Compound; Space group; Case; Theory; Remark; Result
AgPt₃; P6̄m2, hexagonal; neutral Nᵢ, 36-atom simulation cell; N12; -; density of states within about 0.4 eV of the Fermi energy 1.033 states/eV per atom
AgAl₆PtRu; P4mm, tetragonal; -; PBEsol; -; density of states within about 0.4 eV of the Fermi energy 0.434 states/eV per atom
Ag₂InSc; Fm3̄m, cubic; -; PBEsol; -; density of states within about 0.4 eV of the Fermi energy 0.388 states/eV per atom
Ba₅Bi₃O; Fmmm, orthorhombic; neutral V(Ba) (12-fold site), 36-atom simulation cell; vdW-DF2; -; density of states within about 0.4 eV of the Fermi energy 0.228 states/eV per atom
TiMo3Se3Te5; P1; Sb substituting for Se (next to 1 Mo and 2 Ti), 1 in 6; TASK; -; density of states within about 0.4 eV of the Fermi energy 0.413 states/eV per atom
C₆Hf₂Ta₃V; C2/m, monoclinic; neutral Bᵢ, 36-atom simulation cell; HSE06; -; density of states within about 0.4 eV of the Fermi energy 0.223 states/eV per atom
CuNiPd₆; P4/mmm, tetragonal; -; PBEsol; -; "density of states within about 0.4 eV of the Fermi energy 1.389 states/eV per atom; spin polarization near the Fermi level -24.11 %; highest spin magnetic moment among all atomic sites 0.753 Bohr magnetons"
Sc2Hf3NbN6; C2/m; C substituting for N (site 1 of 2), 1 in 18; HSE06; -; density of states within about 0.4 eV of the Fermi energy 0.189 states/eV per atom
Al₄CuTi; I4/mmm, tetragonal; -; HSE06; -; density of states within about 0.4 eV of the Fermi energy 0.582 states/eV per atom
GaTi₂Zn; P4/mmm, tetragonal; Li(Ga), 1 in every 8 substituted; r2SCAN; -; density of states within about 0.4 eV of the Fermi energy 0.833 states/eV per atom
Ba₂Ga₄MgZn₃; C222, orthorhombic; Au(Zn) (5-fold site), 1 in every 9 substituted; optPBE-vdW; -; density of states within about 0.4 eV of the Fermi energy 0.536 states/eV per atom
MgSc6Cu5; Cmmm; neutral Cu vacancy (site 3 of 3), 36-atom cell; HSE06; -; density of states within about 0.4 eV of the Fermi energy 0.564 states/eV per atom
CrZrCN; R3m; -; r2SCAN+rVV10; not the ground state; "density of states within about 0.4 eV of the Fermi energy 0.283 states/eV per atom; spin polarization near the Fermi level 60.06 %; highest spin magnetic moment among all atomic sites 2.511 Bohr magnetons"
Fe₁₃Ge₃; Pm3̄m, cubic; -; BEEF-vdW; -; "density of states within about 0.4 eV of the Fermi energy 0.869 states/eV per atom; spin polarization near the Fermi level -31.99 %; highest spin magnetic moment among all atomic sites 2.544 Bohr magnetons"
PdTi₂Zn; I4/mmm, tetragonal; Mg(Ti), 1 in every 18 substituted; r2SCAN; -; density of states within about 0.4 eV of the Fermi energy 1.075 states/eV per atom
AlMgSn₂Sr; I4̄m2, tetragonal; Bi(Sn), 1 in every 10 substituted; rev-vdW-DF2; -; density of states within about 0.4 eV of the Fermi energy 0.354 states/eV per atom
D03 trimanganese silicide; -; neutral V(Si), 32-atom simulation cell; optB88-vdW; -; "density of states within about 0.4 eV of the Fermi energy 1.010 states/eV per atom; spin polarization near the Fermi level 24.83 %; net spin magnetisation per cell 25.78 Bohr magnetons; highest spin magnetic moment among all atomic sites 2.017 Bohr magnetons"
Pt₅Se₇Te₃; Cm, monoclinic; -; rVV10; -; density of states within about 0.4 eV of the Fermi energy 0.350 states/eV per atom
Co₃Ge₂Ru₃Si₄; Amm2, orthorhombic; neutral Co(Si) (next to 4 Co, 2 Ge, 4 Ru and 4 Si), 36-atom simulation cell; r2SCAN; -; "density of states within about 0.4 eV of the Fermi energy 0.323 states/eV per atom; spin polarization near the Fermi level 38.31 %; net spin magnetisation per cell 10.13 Bohr magnetons; highest spin magnetic moment among all atomic sites 1.823 Bohr magnetons"
Sr3HfAl2O9; P-3m1; -; r2SCAN; -; density of states within about 0.4 eV of the Fermi energy 0.561 states/eV per atom
BaMo6Te8; R-3; -; HSE06; doubtful: the average over energy may be far from the value at the Fermi level itself, and can even change the other way; density of states within about 0.4 eV of the Fermi energy 0.285 states/eV per atom
Sc4Si2N; I4/mmm; -; PBEsol; -; density of states within about 0.4 eV of the Fermi energy 0.645 states/eV per atom
LaRhPdSi2; I-4m2; neutral Pd vacancy, 25-atom cell; r2SCAN; -; density of states within about 0.4 eV of the Fermi energy 0.673 states/eV per atom
CuAl2O4; I41/amd; Mg substituting for Cu, 1 in 4; r2SCAN; doubtful: the cells may differ in a second way, such as a distortion that only some of them made, so their differences needn't come from the stated change; density of states within about 0.4 eV of the Fermi energy 0.110 states/eV per atom
Ti4WGe3; C2/c; neutral Ge vacancy (next to 2 Ge and 8 Ti), 32-atom cell; r2SCAN; -; density of states within about 0.4 eV of the Fermi energy 0.801 states/eV per atom
B2 RuTi; -; Pb(Ru), 6.25% Pb doping; r2SCAN; -; density of states within about 0.4 eV of the Fermi energy 0.376 states/eV per atom
Al₃NiRhRu; P4mm, tetragonal; Cd(Al) (next to 6 Al, 4 Ni and 4 Ru), 1 in every 12 substituted; HSE06; -; density of states within about 0.4 eV of the Fermi energy 0.213 states/eV per atom
C₃Ti₂V; I4/mmm, tetragonal; -; PBEsol; -; "density of states within about 0.4 eV of the Fermi energy 0.356 states/eV per atom; Voigt–Reuss–Hill shear modulus 204.5 GPa; polycrystalline Young's modulus (Hill) 495.5 GPa; elastic modulus C11 541.3 GPa; elastic modulus C12 186.2 GPa; elastic modulus C13 126.9 GPa"
Pa3P4; I-43d; neutral P vacancy, 28-atom cell; revTPSS; -; density of states within about 0.4 eV of the Fermi energy 1.441 states/eV per atom
Ag₂Br₆Mo; -; neutral Ag(Mo) in a sheet, 36-atom simulation cell; HSE06; -; "density of states within about 0.4 eV of the Fermi energy 0.213 states/eV per atom; spin polarization near the Fermi level 87.41 %; net spin magnetisation per cell 3 Bohr magnetons; highest spin magnetic moment among all atomic sites 1.863 Bohr magnetons"
Ga₃NiRh₂; P4/mmm, tetragonal; -; WC; -; density of states within about 0.4 eV of the Fermi energy 0.463 states/eV per atom
La₂Pd₅Si₂; P4/mmm, tetragonal; neutral V(Pd) (12-fold site), 36-atom simulation cell; HSE06; -; density of states within about 0.4 eV of the Fermi energy 0.367 states/eV per atom